DFT results

When rhombohedral BiGdI₆ (space group R3) is calculated with r²SCAN+rVV10, the site magnetic moment (max.) is 7.01 μB, the spontaneous magnetization is 0.24 T and the min(E_non-FM) − EFM is 0.0 meV per magnetic atom.

When hexagonal Fe₃SiZr₂ (space group P6₃/mmc) is calculated with GGA-PBE, the site magnetic moment (max.) is 1.65 μB, the spontaneous magnetization is 0.53 T, the unsigned degree of spin polarisation at EF is 7 % and the min(E_non-FM) − EFM is 5 meV per magnetic atom.

When Ag4Mn3O8 (space group P4132) is calculated with r²SCAN+U (remark: the magnetic order is undecided), the site magnetic moment (max.) is 2.78 μB and the spontaneous magnetization is 0.57 T.

When MnPtO3 (space group R-3) is calculated with r²SCAN, the site magnetic moment (max.) is 3.98 μB, the spontaneous magnetization is 0.00 T and the min(E_non-FM) − EFM is -37 meV per magnetic atom.